First-principles data

| Compound | Symmetry | System | Functional | Remark | Result |
|---|---|---|---|---|---|
| monoclinic ZrO₂ | P2₁/c, monoclinic | Ti_Zr–N_O, in its lowest form at each charge | DFT-HSE06 | not checked against measurements | minimum principal component of the elastic dipole tensor, charge state +3, Fermi level at the valence band maximum (positive for expansion) -6.9 eV; middle eigenvalue of the elastic dipole tensor, charge state +3, EF at the valence band maximum (positive for lattice expansion) 1.2 eV; highest elastic dipole principal value for the defect with charge +3, Fermi level at the top of the valence band (expansion positive) 8.3 eV |
| B4 ZnO | - | V_O–Sn_Zn, in its lowest form at each charge | DD-r2SCAN | not checked against measurements | minimum principal component of the elastic dipole tensor, charge state +2, Fermi level at the valence band maximum (positive for expansion) 8.1 eV; middle eigenvalue of the elastic dipole tensor, charge state +2, EF at the valence band maximum (positive for lattice expansion) 10.3 eV; highest elastic dipole principal value for the defect with charge +2, Fermi level at the top of the valence band (expansion positive) 10.8 eV |
| 4H-SiC | - | P_C–Mg_Si, in its lowest form at each charge | DFT-HSE06 | not checked against measurements | minimum principal component of the elastic dipole tensor, charge state -1, Fermi level at the valence band maximum (positive for expansion) 21.9 eV; middle eigenvalue of the elastic dipole tensor, charge state -1, EF at the valence band maximum (positive for lattice expansion) 28.3 eV; highest elastic dipole principal value for the defect with charge -1, Fermi level at the top of the valence band (expansion positive) 28.3 eV |
| alpha-quartz SiO₂ | P3₂21, trigonal | Ga_Si–C_O, in its lowest form at each charge | DFT-HSE06 | the pair may not be bound; the supercell may bias an open shell's anisotropy; depends on the cell's size; not checked against measurements | minimum principal component of the elastic dipole tensor, charge state -2, Fermi level at the valence band maximum (positive for expansion) -15.2 eV; middle eigenvalue of the elastic dipole tensor, charge state -2, EF at the valence band maximum (positive for lattice expansion) 3.8 eV; highest elastic dipole principal value for the defect with charge -2, Fermi level at the top of the valence band (expansion positive) 7.6 eV |